ZrMnP in Pnma, no. 62 by DFT (r2SCAN) → vibrational free energy (50 K) 45 meV/atom, vibrational free energy (100 K) 43 meV/atom, vibrational free energy (200 K) 32 meV/atom, vibrational free energy (298 K) 12 meV/atom, vibrational free energy (600 K) -93 meV/atom, vibrational free energy (1000 K) -289 meV/atom
RhTe6I3 in R-3c, no. 167 by r2SCAN+rVV10 → vibrational free energy (50 K) 18 meV/atom, vibrational free energy (100 K) 9 meV/atom, vibrational free energy (200 K) -21 meV/atom, vibrational free energy (298 K) -64 meV/atom, vibrational free energy (600 K) -239 meV/atom, vibrational free energy (1000 K) -531 meV/atom
K2Cu2GeS4 in P2/c by DFT (r2SCAN) → vibrational free energy (50 K) 31 meV/atom, vibrational free energy (100 K) 26 meV/atom, vibrational free energy (200 K) 5 meV/atom, vibrational free energy (298 K) -27 meV/atom, vibrational free energy (600 K) -168 meV/atom, vibrational free energy (1000 K) -414 meV/atom
NdTm3S6 in P21/m, no. 11 by DFT (r2SCAN) → vibrational free energy (50 K) 34 meV/atom, vibrational free energy (100 K) 31 meV/atom, vibrational free energy (200 K) 13 meV/atom, vibrational free energy (298 K) -15 meV/atom, vibrational free energy (600 K) -144 meV/atom, vibrational free energy (1000 K) -374 meV/atom
D022 TaNi3 by DFT (r2SCAN) → vibrational free energy (50 K) 35 meV/atom, vibrational free energy (100 K) 32 meV/atom, vibrational free energy (200 K) 17 meV/atom, vibrational free energy (298 K) -9 meV/atom, vibrational free energy (600 K) -130 meV/atom, vibrational free energy (1000 K) -350 meV/atom
Cu2GaAlS4 in I-42m, no. 121 by DFT (r2SCAN) → vibrational free energy (50 K) 43 meV/atom, vibrational free energy (100 K) 40 meV/atom, vibrational free energy (200 K) 25 meV/atom, vibrational free energy (298 K) 1 meV/atom, vibrational free energy (600 K) -114 meV/atom, vibrational free energy (1000 K) -324 meV/atom
InGa3N4 in P3m1, no. 156 by DFT (r2SCAN) → vibrational free energy (50 K) 73 meV/atom, vibrational free energy (100 K) 71 meV/atom, vibrational free energy (200 K) 63 meV/atom, vibrational free energy (298 K) 48 meV/atom, vibrational free energy (600 K) -33 meV/atom, vibrational free energy (1000 K) -194 meV/atom
Zn2MnTa2O8 in C2/c by r2SCAN+U → vibrational free energy (50 K) 64 meV/atom, vibrational free energy (100 K) 62 meV/atom, vibrational free energy (200 K) 52 meV/atom, vibrational free energy (298 K) 35 meV/atom, vibrational free energy (600 K) -56 meV/atom, vibrational free energy (1000 K) -232 meV/atom
Y2Ir2O7 in Fd-3m by DFT (r2SCAN) → vibrational free energy (50 K) 66 meV/atom, vibrational free energy (100 K) 65 meV/atom, vibrational free energy (200 K) 56 meV/atom, vibrational free energy (298 K) 40 meV/atom, vibrational free energy (600 K) -45 meV/atom, vibrational free energy (1000 K) -214 meV/atom
rhabdophane-type NdPO4 by DFT (r2SCAN) → vibrational free energy (50 K) 86 meV/atom, vibrational free energy (100 K) 85 meV/atom, vibrational free energy (200 K) 76 meV/atom, vibrational free energy (298 K) 60 meV/atom, vibrational free energy (600 K) -20 meV/atom, vibrational free energy (1000 K) -178 meV/atom
NbCoSn in F-43m by DFT (r2SCAN) → vibrational free energy (50 K) 36 meV/atom, vibrational free energy (100 K) 34 meV/atom, vibrational free energy (200 K) 19 meV/atom, vibrational free energy (298 K) -7 meV/atom, vibrational free energy (600 K) -127 meV/atom, vibrational free energy (1000 K) -345 meV/atom
FeSeS in Pmn21 by DFT (r2SCAN) → vibrational free energy (50 K) 50 meV/atom, vibrational free energy (100 K) 49 meV/atom, vibrational free energy (200 K) 39 meV/atom, vibrational free energy (298 K) 21 meV/atom, vibrational free energy (600 K) -75 meV/atom, vibrational free energy (1000 K) -260 meV/atom
SrInF5 in C2/c, no. 15 by DFT (r2SCAN) → vibrational free energy (50 K) 47 meV/atom, vibrational free energy (100 K) 45 meV/atom, vibrational free energy (200 K) 32 meV/atom, vibrational free energy (298 K) 11 meV/atom, vibrational free energy (600 K) -95 meV/atom, vibrational free energy (1000 K) -294 meV/atom
Ba3Ta2MoO9 in P-3m1, no. 164 by r2SCAN+U → vibrational free energy (50 K) 56 meV/atom, vibrational free energy (100 K) 54 meV/atom, vibrational free energy (200 K) 42 meV/atom, vibrational free energy (298 K) 22 meV/atom, vibrational free energy (600 K) -78 meV/atom, vibrational free energy (1000 K) -266 meV/atom
perovskite ScCrO3 by r2SCAN+U → vibrational free energy (50 K) 73 meV/atom, vibrational free energy (100 K) 73 meV/atom, vibrational free energy (200 K) 67 meV/atom, vibrational free energy (298 K) 54 meV/atom, vibrational free energy (600 K) -19 meV/atom, vibrational free energy (1000 K) -172 meV/atom
LiLa4NiO8 in Cmmm, no. 65 by r2SCAN+U → vibrational free energy (50 K) 55 meV/atom, vibrational free energy (100 K) 53 meV/atom, vibrational free energy (200 K) 41 meV/atom, vibrational free energy (298 K) 21 meV/atom, vibrational free energy (600 K) -80 meV/atom, vibrational free energy (1000 K) -270 meV/atom